compound & system & theory & remark & result \\
\hline
the aqueous cleavage of the P-O bond of PO(OH)2-OPO(OH)2 (a cluster model of phosphosilicate glass) by F⁻ & 3 further explicit waters, etchant at 1 mol/L, associative path & PBE0-D3(BJ)/SMD//B3LYP-D4 & this method missed its lab check & log₁₀(k$_{TST}$/s⁻¹) per bond (25 °C, [etchant] = 1 M) -4.4 \\
Si(OSiH$_3$)(OH)$_2$–CH$_3$ + NH$_2$O⁻(aq) (Si–C cleavage, low-k SiCOH cluster model) & 1 M etchant, 3 more waters treated explicitly, associative channel & ωB97M-V/C-PCM//B3LYP-D4 & this method missed its lab check; the change with temperature is unreliable; B3LYP-D4 and ωB97M-V disagree, so the saddle may be misplaced & log₁₀(k$_{TST}$/s⁻¹) per bond (80 °C, [etchant] = 1 M) -9.1 \\
the aqueous cleavage of the Si-Si bond of SiH-Si at a corner of a ten-atom cage cut from silicon and capped with H, as on a (111) face (a cluster model of silicon) by HF2⁻ with NH4⁺ & 3 further explicit waters, etchant at 1 mol/L, its parts already together, associative path & ωB97M-V/C-PCM//B3LYP-D4 & this method missed its lab check; the change with temperature is unreliable; rough, as its top isn't a saddle & decadic logarithm of the Eyring–Polanyi rate per bond in s⁻¹ at 80 °C with the pre-formed etchant complex at 1 mol dm⁻³ -7.3 \\
the aqueous cleavage of the Si-O bond of Si(CH3)2-O in the ring Si(CH3)2O(SiH2O)3 (a cluster model of a low-k organosilicate) by HF & 3 further explicit waters, etchant at 1 mol/L, associative path & PBE0-D3(BJ)/SMD//B3LYP-D4 & this method missed its lab check; the change with temperature is unreliable & log₁₀(k$_{TST}$/s⁻¹) per bond (80 °C, [etchant] = 1 M) -3.4 \\
aqueous HF/H$_3$O⁺ cleavage of the Ge–Ge bond in GeH$_2$(OH)–GeH$_3$, a cluster model for germanium & direct reaction with 1 M pre-associated etchant without forming an adduct, 3 extra explicit solvent waters & ωB97M-V/C-PCM//B3LYP-D4 & this method missed its lab check; the change with temperature is unreliable; ωB97M-V's barriers for Ge and SiGe are far above those from measured etch rates & decadic logarithm of the Eyring–Polanyi rate per bond in s⁻¹ at 80 °C with the pre-formed etchant complex at 1 mol dm⁻³ -14.9 \\
the aqueous cleavage of the Si-Si bond of SiF3-SiH2PH2 (a cluster model of phosphorus-doped silicon) by OH⁻ & 3 further explicit waters, etchant at 1 mol/L, associative path & r²SCAN-D4/SMD//B3LYP-D4 & this method missed its lab check; the change with temperature is unreliable & log₁₀(k$_{TST}$/s⁻¹) per bond (80 °C, [etchant] = 1 M) 3.3 \\
wet-etch step in which aqueous F⁻ breaks the Si-O bond of the SiO$_2$ cluster model SiF$_3$-OSiH$_3$ & no explicit water beyond the model, etchant concentration 1 mol·L⁻¹, associative mechanism & r²SCAN-D4/SMD//B3LYP-D4 & this method missed its lab check; the change with temperature is unreliable; rough, as its top isn't a saddle; with so few waters the barrier may be far off & log₁₀(k$_{TST}$/s⁻¹) per bond (80 °C, [etchant] = 1 M) -8.1 \\
aqueous-phase Si–Si bond scission by water (aided by NH$_3$) in the SiH(SiH$_3$)(OH)-SiH$_3$ cluster model of Si & 1 M etchant, 3 more waters treated explicitly, associative channel & DLPNO-CCSD(T)/CBS//B3LYP-D4 plus ωB97M-V/SMD solvation & this method missed its lab check; the change with temperature is unreliable & log₁₀(k$_{TST}$/s⁻¹) per bond (80 °C, [etchant] = 1 M) 1.7 \\